DFT results

Q: What does r²SCAN+rVV10 give for Mg8Zr intermetallic in I4/mmm?
A: The formation energy per atom is 0.05 eV atom⁻¹.

Task: estimate the r²SCAN+rVV10 result for Sr2CN2F2 in P-3m1.
Answer: net magnetization 0.00 μ_B/atom

Task: estimate the r²SCANh result for Mg4ThTi5O16 (magnesium thorium titanium oxide) in Cm.
Answer: theoretical minimum direct band gap 3.34 eV, theoretical band gap with SOC 3.01 eV, crystallographic density Dx 4.59 g/cm³ and energy above the lowest-energy combination of other phases 188 meV/atom

Task: estimate the r2SCAN result for a (-111)-oriented surface of BaLa17Sc6O36 (barium lanthanum scandium oxide) in P1.
Answer: surface energy per unit area 0.95 J m⁻²

Task: estimate the LDA result for a (001)-oriented surface of Y2Zr3Ge4 (yttrium zirconium germanide) in Pnma.
Answer: work function Φ 3.97 eV

Task: estimate the r²SCAN+rVV10 result for a (331)-oriented surface of K2AgBiCl6 (potassium silver bismuth chloride) in Fm-3m (remark: perhaps lowered by a distortion).
Answer: surface energy per unit area 0.22 J m⁻²

Q: What does r2SCAN give for LuPrO3 perovskite?
A: The low-frequency dielectric constant is 25.2.

Q: What does r2SCAN give for a (010)-oriented surface of Zn3SeS2 in Cc (remark: on (010), next to Se and Zn)?
A: The r2SCAN activation energy for dissociation of adsorbed H2 is 1.18 eV, the ΔE‡_diss from H2(g) (r²SCAN) is 1.123 eV, the E_ads(dissociated H2, adjacent fragments, r2SCAN) is 1.02 eV and the ETS for H2 dissociation in r2SCAN is 1.12 eV.

Task: estimate the r2SCAN result for a (20-1)-oriented surface of Pd4Ge (palladium germanide) in P-1.
Answer: surface energy per unit area 1.37 J m⁻²

Task: estimate the r2SCAN result for FeCo6 intermetallic in R-3m.
Answer: largest atomic magnetic moment 2.96 μB, spontaneous magnetization 2.16 T, modulus of the electron spin polarization P(EF) 73 % and FM stabilisation energy against the most favourable competing order 126 meV per magnetic atom

Q: What does r2SCAN give for Cu5Au4 in I4/mmm?
A: The modulus of rigidity (G) is 38 GPa and the modulus of elasticity is 106 GPa.

Q: What does r2SCAN give for Sc4Sb3Te in Cmmm?
A: The formation energy per atom is -1.19 eV atom⁻¹.

Q: What does r2SCAN give for antifluorite magnesium stannide (remark: without spin-orbit coupling)?
A: The theoretical bandgap energy is 0.18 eV.
In experiments on Mg2Sn (Fm-3m), the band gap is 0.21 eV (antifluorite, 298 K).

Task: estimate the r2SCAN result for La2Si3O9 in P63/m.
Answer: bulk modulus K 60 GPa

Task: estimate the r2SCAN result for Au7CdAl2 intermetallic in P21.
Answer: formation energy per atom -0.21 eV atom⁻¹

Task: estimate the r²SCAN+rVV10 result for a (023)-oriented surface of Y4TlS2 (yttrium thallium sulfide) in Cmcm.
Answer: surface energy per unit area 1.15 J m⁻²